Relaxed structures from a DFT study of In on Si's site near the interface of amorphous SiO2 on amorphous InGaZnO4 (model 2)

They can include metastable forms and reference structures, such as a clean host or a free molecule. Learned potentials proposed many of the starting structures, and made any amorphous part.

A periodic cell (Ga20In21O150Si34Zn20, net moment 1 μB), relaxed in HSE06:
245
Lattice="11 0 0 0 11 0 0 0 26.7144" pbc="T T T"
In 8.354 5.633 0.026
In 0.085 8.976 0.078
O 3.557 9.059 0.131
Zn 8.989 1.121 0.244
O 6.956 1.352 0.171
O 7.224 3.848 0.54
Zn 10.666 3.464 0.636
O 6.746 6.824 0.728
O 6.837 9.378 0.915
Zn 5.896 0.037 0.976
Ga 2.583 10.531 1.133
O 9.75 10.522 1.058
Zn 2.723 7.579 1.248
O 9.847 7.767 1.282
Zn 2.281 2.62 1.7
O 3.995 6.242 1.708
O 9.48 2.333 1.771
O 1.483 9.189 1.821
O 4.262 10.994 1.849
O 0.905 4.099 2.038
O 9.04 5.292 2.045
O 1.677 0.876 2.171
In 8.528 9.048 2.217
Zn 10.774 6.424 2.286
Zn 10.672 0.754 2.428
In 7.899 3.402 2.604
In 5.756 6.623 2.581
O 3.447 3.385 2.948
O 1.527 6.852 2.922
In 2.872 5.31 3.245
O 6.531 2.089 3.441
O 7.477 7.624 3.44
O 9.194 10.627 3.372
Ga 4.595 10.269 3.544
O 6.77 5.069 3.643
Ga 1.649 8.595 3.652
O 3.556 8.772 3.721
Ga 8.518 5.946 3.801
O 6.426 10.285 3.813
In 0.105 3.621 3.885
Zn 4.71 2.466 3.998
O 0.139 1.632 4.225
Zn 1.918 0.845 4.333
O 9.146 4.027 4.366
O 4.46 6.293 4.413
O 10.11 6.654 4.363
O 3.893 0.648 4.549
O 0.957 10.03 4.632
Ga 7.067 0.823 4.66
O 1.555 4.676 5.082
Zn 6.927 8.693 5.117
Zn 10.046 0.031 5.16
Ga 5.734 5.168 5.325
O 1.808 7.794 5.524
Ga 3.737 7.751 5.466
O 8.594 1.312 5.576
O 4.538 3.703 5.572
O 5.056 9.067 5.937
O 8.465 9.565 5.947
In 0.244 6.386 6.121
O 6.638 6.751 6.096
Ga 2.76 3.664 6.163
O 6.15 1.017 6.345
O 2.324 1.851 6.258
In 9.011 3.264 6.378
O 7.037 4.238 6.386
Ga 1.111 9.517 6.478
In 4.27 0.108 6.589
O 0 0.018 6.904
O 9.536 5.329 7.037
O 3.967 6.716 7.031
O 10.864 3.073 7.335
Ga 7.741 5.829 7.292
O 2.706 9.887 7.289
Zn 7.914 0.484 7.365
Ga 0.863 1.542 7.421
Zn 6.152 2.788 7.367
O 10.887 8.348 7.395
Zn 5.564 7.768 7.49
Ga 9.076 8.87 7.514
O 2.824 4.172 7.9
O 8.055 2.343 8.12
O 1.031 6.116 8.151
O 8.215 7.438 8.251
Ga 2.94 6.021 8.375
O 4.358 0.697 8.618
Zn 10.903 4.565 8.629
O 8.394 10.154 8.69
Zn 3.305 2.573 8.913
O 7.151 5.324 9.019
O 5.418 8.837 8.992
O 1.614 1.549 9.086
O 5.396 3.138 9.07
Ga 0.626 7.875 9.233
In 3.537 9.746 9.229
O 2.53 7.765 9.513
Ga 8.58 2.757 9.841
O 4.128 5.809 9.823
Ga 8.659 6.274 9.803
Ga 5.643 4.749 9.945
O 0.503 9.664 9.937
Zn 9.804 10.619 10.011
O 9.951 1.563 10.11
O 9.451 4.455 10.111
O 10.259 7.169 10.203
In 6.982 9.04 10.29
In 5.248 1.441 10.482
Ga 0.657 2.059 10.552
O 3.642 2.691 10.871
O 0.986 3.861 10.913
O 7.359 2.234 11.127
O 7.751 7.216 11.09
O 3.443 10.566 11.104
Ga 3.598 7.09 11.162
O 6.1 10.73 11.185
O 8.675 9.827 11.456
Ga 2.687 3.937 11.724
In 1.483 10.179 11.704
O 5.935 4.832 11.752
O 5.152 7.925 11.874
Zn 10.502 4.707 11.974
O 0.897 1.184 12.123
O 2.531 8.252 12.237
O 2.938 5.695 12.283
In 9.511 8.039 12.311
In 7.538 0.396 12.477
Zn 6.923 3.464 12.707
O 10.649 6.38 12.818
In 6.577 6.532 12.792
In 4.188 9.576 12.877
Zn 1.365 7.011 13.16
O 0.172 9.239 13.16
O 6.086 1.899 13.418
O 2.581 3.442 13.482
O 10.3 3.532 13.708
O 8.021 4.753 13.656
O 7.972 7.723 13.69
O 2.371 10.455 13.787
O 8.827 0.668 13.949
In 0.917 2.181 13.956
O 5.573 10.519 14.029
In 3.392 5.1 14.364
O 5.161 6.27 14.448
Si 0.99 9.917 14.418
Si 5.542 1.005 14.664
Si 9.127 4.153 14.694
O 0.193 0.28 14.916
O 1.969 6.448 15.083
O 4.084 1.485 15.181
Si 9.563 10.999 15.191
O 9.53 9.442 15.395
O 3.744 8.258 15.45
O 8.339 3.047 15.592
O 1.202 8.9 15.638
Si 5.057 7.324 15.734
In 8.164 8.041 15.691
O 1.667 2.594 15.784
O 9.77 5.168 15.812
O 6.547 1.122 15.926
Si 2.286 7.774 15.986
O 6.219 8.308 16.027
Si 3.186 2.397 16.151
O 3.992 3.907 16.189
O 9.121 0.752 16.549
Si 7.893 1.793 16.504
O 4.651 6.288 16.93
Si 9.444 5.674 17.344
O 8.427 6.882 17.276
Si 4.771 4.762 17.395
O 6.298 4.347 17.572
O 2.315 7.625 17.576
O 3.207 1.846 17.656
O 7.606 2.194 18.044
O 8.839 4.472 18.245
O 10.749 6.154 18.203
O 0.793 0.739 18.412
Si 7.46 3.718 18.528
Si 2.074 1.714 18.786
O 4.006 4.514 18.778
Si 2.581 7.875 19.142
O 1.47 3.133 19.27
O 9.915 9.729 19.261
O 3.048 9.383 19.474
Si 10.901 0.004 19.558
O 3.73 6.921 19.715
Si 10.95 6.501 19.772
O 1.239 7.458 19.922
O 2.94 1.016 19.968
O 7.107 3.793 20.091
Si 3.893 5.39 20.141
O 9.971 1.089 20.346
O 9.772 7.387 20.473
Si 2.603 10.54 20.515
O 0.159 5.084 20.558
Si 9.349 8.94 20.602
O 1.006 10.458 20.622
Si 1.313 3.952 20.657
O 2.686 4.746 20.985
O 5.226 5.378 21.005
O 7.759 9.001 20.972
Si 6.463 4.45 21.408
Si 9.448 0.547 21.786
O 1.08 2.836 21.812
O 9.87 9.939 21.838
O 7.83 0.494 21.912
O 3.235 10.413 21.971
O 7.482 5.398 22.191
Si 7.303 9.967 22.217
O 5.881 3.247 22.309
O 5.711 9.846 22.314
O 10.094 1.487 22.925
Si 4.447 10.564 22.995
Si 0.514 2.228 23.181
O 4.884 1.066 23.364
O 9.683 4.927 23.414
O 8.901 7.344 23.397
Si 8.329 5.821 23.487
Si 5.306 2.585 23.629
O 7.886 9.666 23.713
O 1.401 1.168 24.054
O 3.95 3.304 24.208
O 0.516 3.424 24.259
O 0.978 5.957 24.32
Si 8.912 8.614 24.396
O 3.949 9.876 24.361
Si 10.823 4.84 24.518
O 6.447 2.737 24.783
O 3.243 7.325 24.81
O 7.564 5.565 24.86
O 10.318 9.162 24.905
Si 2.103 6.341 25.41
Si 4.03 8.634 25.367
O 5.602 8.263 25.465
Si 1.199 1.242 25.669
Si 3.467 3.482 25.73
O 8.187 8.107 25.789
O 2.809 4.938 25.938
O 10.239 4.86 26.052
O 10.771 1.773 26.216
O 2.349 2.361 26.274
O 1.547 10.798 26.303
Si 6.342 2.807 26.393
Si 6.769 8.165 26.534
O 1.364 7.124 26.613
O 4.745 3.096 26.692

A periodic cell (Ga40In41O300Si69Zn40, charge -1), relaxed in HSE06:
490
Lattice="11 11 0 -11 11 0 0 0 26.7144" pbc="T T T"
In -2.663 5.665 0.028
In 0 9.048 0.083
O -7.46 9.06 0.129
O 3.545 9.076 0.132
O 6.952 12.376 0.123
In -2.65 16.68 0.055
In 0.011 20.03 0.081
Zn -1.991 12.149 0.219
Zn 9.012 12.131 0.199
O -4.054 12.404 0.16
O -3.769 3.872 0.504
Zn -0.299 3.502 0.619
Zn -0.287 14.504 0.636
O -3.786 14.9 0.554
O -4.274 6.853 0.725
O 6.722 6.861 0.73
O -4.165 9.427 0.907
O 6.833 9.432 0.907
O 9.761 10.546 0.977
O -1.251 10.558 0.99
Zn -5.115 11.081 0.954
Zn 5.88 11.087 0.966
Ga -8.452 10.538 1.107
Ga 2.549 10.54 1.123
Zn 2.685 7.591 1.238
Zn 2.692 18.577 1.235
O -1.209 7.873 1.361
O -1.206 18.855 1.352
O -1.515 2.386 1.732
Zn 2.323 2.582 1.746
O 3.983 6.277 1.71
Zn 2.339 13.58 1.745
O 3.988 17.262 1.707
O 1.47 9.188 1.821
O -6.767 11.025 1.801
O 4.231 11.031 1.821
O -1.506 13.395 1.752
O 1.47 20.181 1.804
O 0.967 4.079 2.03
O -1.954 5.328 2.038
O 0.982 15.078 2.045
O -1.941 16.33 2.057
O -9.363 11.862 2.158
O 1.634 11.869 2.165
Zn -0.274 6.537 2.328
In -2.48 9.244 2.282
In 8.525 9.234 2.266
Zn -0.267 17.529 2.335
Zn -0.441 0.757 2.425
Zn -0.443 11.76 2.442
In -3.103 3.426 2.583
In -5.251 6.66 2.589
In 5.747 6.665 2.592
In -3.097 14.429 2.607
O 1.507 6.847 2.938
O 1.515 17.841 2.935
O -7.494 14.363 2.979
O 3.529 14.362 2.967
In 2.865 5.287 3.205
In 2.871 16.277 3.208
O -3.526 7.645 3.444
O 7.477 7.65 3.442
O -4.397 13.033 3.403
O 6.597 13.029 3.386
Ga -6.441 10.279 3.485
Ga 4.55 10.284 3.509
O -2.071 10.836 3.539
O 8.924 10.834 3.515
O -4.24 5.076 3.635
Ga 1.634 8.601 3.647
O -4.237 16.084 3.639
Ga 1.637 19.598 3.633
O -7.467 8.775 3.719
O 3.529 8.775 3.731
In 0.088 3.64 3.849
Ga -2.501 5.983 3.79
O -4.641 10.208 3.763
O 6.35 10.209 3.77
Ga -2.499 16.992 3.801
In 0.094 14.64 3.858
Zn -6.2 13.418 4.025
Zn 4.801 13.415 4.038
O 0.14 1.657 4.211
O 0.154 12.661 4.231
Zn -9.096 11.844 4.282
Zn 1.906 11.841 4.29
O -1.855 4.06 4.362
O 4.444 6.283 4.419
O -0.918 6.695 4.39
Ga -3.644 11.679 4.44
Ga 7.361 11.674 4.409
O -1.847 15.063 4.377
O 4.451 17.283 4.413
O -0.913 17.699 4.399
O -7.139 11.64 4.511
O 3.851 11.644 4.535
O 0.92 10.025 4.627
O 0.913 21.022 4.602
O 1.545 4.683 5.072
Zn -4.112 8.689 5.112
Zn 6.879 8.692 5.112
Zn 10.07 11.111 5.137
O 1.555 15.671 5.092
Zn -0.917 11.114 5.155
Ga -5.264 16.162 5.323
Ga 5.735 16.161 5.324
Ga -7.285 7.735 5.453
Ga 3.716 7.736 5.466
O 1.788 7.802 5.545
O 1.788 18.799 5.529
O 8.605 12.358 5.636
O -6.44 14.683 5.585
O 4.556 14.686 5.591
O -2.375 12.358 5.656
O -5.967 9.026 5.959
O 5.025 9.035 5.967
Ga 2.764 3.657 6.124
In 0.238 6.383 6.111
O -4.369 6.737 6.126
O 6.628 6.741 6.116
O -2.679 9.578 6.077
O 8.327 9.584 6.053
In 0.246 17.373 6.115
O -4.823 11.985 6.245
O -8.683 12.857 6.232
Ga 2.771 14.655 6.163
O 6.15 11.986 6.279
O 2.335 12.851 6.295
In -2 3.262 6.382
O -3.963 4.238 6.402
In -1.991 14.261 6.397
O -3.957 15.24 6.394
Ga 1.101 9.519 6.479
In -6.669 11.073 6.519
Ga 1.093 20.511 6.45
In 4.302 11.085 6.56
O -0.003 0.005 6.9
O 0.005 11.011 6.924
O 3.951 6.708 7.045
O 3.943 17.702 7.026
O -1.46 5.333 7.068
O -1.463 16.327 7.073
O -8.3 9.907 7.24
O -0.144 3.055 7.35
Ga -3.268 5.812 7.311
O 2.698 9.899 7.298
Zn -3.145 11.421 7.299
Zn 7.847 11.419 7.28
Zn -4.848 13.72 7.282
Zn 6.15 13.715 7.297
Ga -3.27 16.816 7.304
Ga 0.871 1.533 7.388
O -0.139 8.355 7.423
Ga 0.872 12.535 7.433
O -0.149 14.053 7.394
O -0.129 19.347 7.409
Zn -5.457 7.749 7.491
Zn 5.552 7.761 7.494
Ga -1.944 19.859 7.534
Ga -1.961 8.861 7.567
O 2.795 4.153 7.876
O 2.821 15.154 7.915
O -2.965 13.309 8.143
O 8.043 13.307 8.128
O 1.036 6.127 8.163
O 1.027 17.109 8.161
O -2.792 7.413 8.322
O -2.791 18.424 8.29
Ga 2.936 5.983 8.368
Ga 2.94 16.998 8.373
Zn -0.077 4.551 8.595
O -6.598 11.66 8.569
O 4.374 11.654 8.633
Zn -0.121 15.57 8.621
O 8.391 10.15 8.733
O -2.652 10.141 8.761
Zn -7.679 13.549 8.856
Zn 3.309 13.542 8.915
O -5.602 8.78 9.03
O 5.423 8.784 9.037
O -5.605 14.128 9.005
O 5.402 14.094 9.032
O -3.85 16.307 9.041
O -3.833 5.289 9.051
O -9.359 12.507 9.054
O 1.612 12.52 9.118
Ga 0.627 7.864 9.221
In -7.486 9.729 9.154
In 3.555 9.73 9.223
Ga 0.625 18.838 9.224
O 2.538 18.741 9.513
O 2.529 7.775 9.55
Ga -2.398 2.719 9.812
O 4.093 5.768 9.84
Ga -2.32 6.222 9.81
Ga -2.431 13.743 9.832
O 4.167 16.799 9.802
Ga -2.348 17.251 9.816
Ga -5.372 15.718 9.925
Ga 5.643 15.689 9.922
O 0.447 9.627 9.994
Zn -1.231 10.614 10.03
Zn 9.847 10.612 9.986
O 0.52 20.616 9.971
O -1.02 1.546 10.13
O -1.522 4.424 10.109
O -1.55 15.437 10.146
O -0.713 7.124 10.223
In 7.058 9.059 10.232
O -1.079 12.547 10.198
O -0.733 18.133 10.223
In -4.02 8.998 10.297
In -5.722 12.41 10.389
In 5.295 12.399 10.437
Ga 0.702 2.022 10.522
Ga 0.643 13.036 10.566
O -7.321 13.662 10.826
O 1.036 3.824 10.886
O 3.693 13.665 10.887
O -7.564 10.58 11.016
O 1.002 14.823 10.955
O 3.443 10.523 11.129
O -3.676 13.205 11.115
O 7.389 13.189 11.122
Ga 3.665 18.075 11.137
O -3.243 18.222 11.101
Ga 3.578 7.093 11.164
O -3.169 7.166 11.161
O 6.129 10.693 11.22
O -4.952 10.688 11.252
O -2.364 9.783 11.507
O 8.752 9.806 11.467
Ga 2.741 3.918 11.675
In -9.472 10.133 11.711
In 1.484 10.138 11.715
Ga 2.713 14.898 11.73
O -5.074 15.825 11.745
O 5.936 15.772 11.742
Zn -0.461 4.678 11.897
O -5.733 7.889 11.857
O 5.113 7.892 11.932
Zn -0.463 15.717 11.979
O 0.924 1.131 12.095
O 0.894 12.142 12.14
In -1.404 7.99 12.225
O 2.668 19.26 12.232
O 2.933 5.675 12.281
O 2.498 8.232 12.288
O 3 16.672 12.252
In -1.461 19.004 12.298
In -3.455 11.424 12.456
In 7.611 11.379 12.459
In -6.657 9.66 12.703
Zn 6.93 14.408 12.679
Zn -4.099 14.46 12.699
O -0.337 6.317 12.828
In -4.35 6.447 12.766
O -0.28 17.383 12.836
In -4.418 17.541 12.782
In 4.194 9.57 12.901
Zn 1.396 6.901 13.161
O 0.1 9.231 13.17
Zn 1.387 18.152 13.196
O 0.342 20.122 13.285
O 2.672 3.385 13.433
O 6.215 12.836 13.487
O -4.899 12.892 13.452
O 2.557 14.452 13.508
O -0.66 3.456 13.595
O -2.93 4.738 13.571
O -8.5 10.489 13.738
O -0.701 14.522 13.728
O -2.983 15.735 13.66
O -2.993 18.716 13.695
O -2.889 7.604 13.819
O 2.324 10.438 13.837
In 0.991 2.149 13.899
O -2.146 11.733 13.914
In 0.892 13.148 13.931
O 8.883 11.465 13.966
O -5.384 10.494 14.073
O 5.52 10.5 14.128
In 3.457 5.042 14.33
In 3.406 16.146 14.291
O -5.749 6.242 14.416
Si 0.958 9.843 14.423
O 5.19 6.242 14.46
Si -9.821 9.93 14.46
Si -1.823 4.074 14.574
Si -5.443 11.99 14.687
Si 5.613 11.985 14.738
Si -1.88 15.142 14.705
O -10.713 11.244 14.908
O 0.077 11.087 15.023
O 2.002 6.335 15.083
O 2.143 17.6 15.082
Si 9.672 10.904 15.221
Si -1.56 10.989 15.185
O -6.905 12.461 15.205
O 4.181 12.574 15.226
O -2.663 2.955 15.392
Si -2.851 8.093 15.357
O 3.72 8.215 15.442
O -2.057 9.478 15.358
O -1.333 20.362 15.546
O -6.953 8.261 15.649
O 1.12 8.741 15.582
O -2.671 14.05 15.622
O 1.686 2.614 15.738
Si -5.706 7.239 15.723
Si 5.059 7.31 15.731
In -2.825 19.055 15.692
O -1.144 4.964 15.769
O -4.401 8.14 15.834
O 1.635 13.418 15.765
O -1.23 16.157 15.821
O 1.513 20.048 15.762
Si 2.271 7.683 15.959
O 6.215 8.308 16.002
O -4.46 12.12 15.966
O 6.619 12.089 16.021
Si -7.808 13.395 16.147
Si 3.167 13.417 16.132
Si 2.526 18.846 16.067
O -6.984 14.893 16.194
O 3.84 15.008 16.155
O -2.141 7.189 16.47
O 9.231 11.747 16.527
Si -3.122 12.806 16.543
Si 8.011 12.792 16.456
O -1.908 11.745 16.562
O 4.662 6.289 16.942
O -5.912 6.214 16.959
Si -1.613 5.803 17.073
Si -1.573 16.675 17.346
O -2.62 17.855 17.262
Si 4.646 15.736 17.417
Si -6.232 15.762 17.407
O 2.283 7.567 17.551
O -4.709 15.344 17.602
O 2.538 18.564 17.642
O -7.828 12.852 17.654
O 3.208 12.956 17.669
O 5.912 14.868 17.819
O -2.774 5.037 17.898
O 7.962 13.389 17.959
O -3.394 13.202 18.083
O -0.472 6.161 18.164
O -0.269 17.182 18.191
O -2.16 15.474 18.265
O -10.236 11.754 18.409
O 0.788 11.778 18.417
Si -3.61 3.789 18.48
Si -3.542 14.731 18.559
O 3.657 15.828 18.661
O 3.972 4.525 18.775
Si -8.97 12.745 18.776
Si 2.076 12.745 18.793
Si 2.514 7.856 19.115
O 1.408 3.17 19.224
Si 2.627 18.935 19.211
O -1.096 9.77 19.257
O 1.479 14.152 19.309
O -1.105 20.745 19.262
O 2.966 9.37 19.435
O -7.949 9.468 19.469
Si -0.11 11.047 19.563
Si 10.878 11.02 19.561
Si -0.169 6.51 19.722
O 3.66 6.928 19.732
O 1.139 7.44 19.836
Si -0.046 17.543 19.754
O 2.958 12.001 19.935
O 1.217 18.54 19.863
O -8.108 12.091 19.985
O 3.723 18.051 19.982
O -3.646 3.805 20.09
Si 3.838 5.393 20.142
O -3.906 14.817 20.115
Si 3.847 16.461 20.144
O -1.051 1.106 20.346
O -1.045 12.127 20.348
O -1.313 7.424 20.436
O 0.062 5.087 20.483
Si 2.588 10.537 20.497
Si -8.415 10.607 20.529
O -1.23 18.406 20.471
Si 1.236 3.971 20.62
Si -1.686 8.992 20.597
O -10.009 10.484 20.622
O 0.991 10.5 20.63
O 0.214 16.143 20.552
Si -1.664 19.956 20.608
Si 1.336 14.984 20.688
O 5.31 16.251 20.711
O 2.602 4.771 20.96
O 5.169 5.367 21.009
O 7.747 9.012 20.975
O -3.275 9.069 20.957
O 2.729 15.742 21.05
Si 6.522 15.419 21.337
Si -4.584 15.455 21.426
O 1.004 2.856 21.768
O -1.15 9.975 21.83
O 9.858 9.96 21.835
Si -1.566 11.588 21.792
Si 9.428 11.565 21.789
O 1.067 13.863 21.821
O 3.241 10.389 21.938
O -3.184 11.543 21.916
O 7.81 11.506 21.903
O -7.779 10.483 21.977
O -3.589 5.432 22.19
Si -3.72 10.019 22.225
Si 7.295 9.976 22.227
O 5.877 14.249 22.24
O -3.579 16.401 22.222
O 5.705 9.848 22.321
O -5.311 9.901 22.311
O -5.164 14.235 22.3
O -0.932 1.507 22.929
O -0.916 12.519 22.931
Si -6.575 10.598 23.018
Si 4.435 10.574 22.985
Si 0.483 2.264 23.169
Si 0.504 13.26 23.196
O 4.862 12.091 23.308
O -1.348 4.988 23.39
O -2.18 7.385 23.354
O -6.137 12.088 23.428
O -1.343 15.957 23.414
O -2.167 18.36 23.372
Si -2.719 5.855 23.479
Si -2.709 16.833 23.504
Si 5.302 13.607 23.584
O -3.129 9.71 23.712
O 7.89 9.694 23.717
Si -5.717 13.616 23.654
O -9.6 12.225 24.028
O 1.402 12.201 24.047
O 0.493 3.484 24.211
O 3.954 14.335 24.171
O -7.067 14.356 24.209
O 0.956 6.007 24.299
O 0.504 14.467 24.252
O 0.962 16.989 24.301
Si -2.112 8.633 24.383
O -7.08 9.871 24.353
O 3.935 9.905 24.355
Si -2.1 19.615 24.391
Si -0.204 4.893 24.497
Si -0.197 15.878 24.518
O 6.448 13.759 24.73
O 3.23 7.358 24.808
O -4.564 13.798 24.785
O 3.245 18.328 24.809
O -3.462 5.588 24.856
O -0.683 9.135 24.857
O -3.448 16.58 24.886
O -0.666 20.11 24.859
Si 2.071 6.39 25.405
Si -6.975 8.639 25.372
Si 4.024 8.662 25.371
Si 2.083 17.363 25.403
O -5.395 8.301 25.468
O 5.601 8.307 25.466
Si 1.207 1.282 25.653
Si 3.451 3.532 25.736
Si 1.211 12.27 25.669
Si 3.47 14.504 25.701
O -2.819 8.122 25.781
O -2.817 19.123 25.791
O 2.774 4.981 25.931
O 2.79 15.949 25.91
O -0.778 4.898 26.032
O -0.769 15.898 26.054
O -0.219 1.834 26.171
O -0.208 12.831 26.198
O 2.355 2.392 26.264
O -9.448 10.832 26.264
O 1.541 10.816 26.281
O 2.379 13.368 26.256
Si 6.353 13.833 26.349
Si -4.664 13.863 26.401
Si -4.23 8.204 26.548
Si 6.766 8.209 26.548
O 1.323 7.166 26.602
O 4.761 14.137 26.648
O 1.336 18.137 26.602
O -6.262 14.162 26.69
